Simulation summary

Within r2SCAN, Al2Au2Sn (space group No. 139) is found to have a C_abs/V of a small sphere in water (400–700 nm) of 11 μm²/μm³ and a C_abs/V of a small sphere in water (700–1350 nm) of 3.0 μm²/μm³.